Calculated properties

AlLi2 in Cmmm by DFT-HSE06 -> energy of formation -0.13 eV/atom
Al4InP5 in Imm2 by r²SCAN+D3(BJ) -> calculated band gap 1.74 eV
Al2CaTe4 in Cccm by DFT-PBEsol -> volume 30.4 Å³/atom
PtKO6I in P312 by DFT (LDA) -> bulk modulus 64 GPa
ZrSiSb2 in Amm2 by DFT-HSE06 (remark: doubtful: it includes the strain energy of another functional's geometry) -> energy of formation -0.46 eV/atom
SnZrS3Te in P3m1 by rVV10 -> density of states within about 0.2 eV of the Fermi level 0.162 states/eV per atom
V2CN in P-6m2 by DFT-HSE06 -> density of states within about 0.2 eV of the Fermi level 0.432 states/eV per atom, mean Fermi velocity 5.332 10⁵ m/s
Na2Li2SrP2 in R-3m by DFT-PBEsol -> shear modulus (Hill average) 29.52 GPa, Young's modulus (Hill average) 70.02 GPa, elastic constant C11 87.62 GPa, elastic constant C12 18.23 GPa, elastic constant C13 17.67 GPa